Formula & Space group & Case & Theory & Tensile surface stress averaged over directions [N/m] \\
\hline
(110)-oriented ZnNi2O4 surface & No. 88 & a half-occupied layer of Zn termination above O & r²SCAN & 1.3 \\
K2Hg7 & P-3m1 & (10-11) surface, ending in half a plane of K over Hg & r²SCAN & 0.2 \\
Ti5Se4 & I4/m & (110) surface, ending in Se over Ti & r²SCAN & -0.5 \\
(100)-oriented Sr3Ru4Ga4 surface & No. 217 & 2 Ga termination above 2 Ru & r²SCAN & -0.6 \\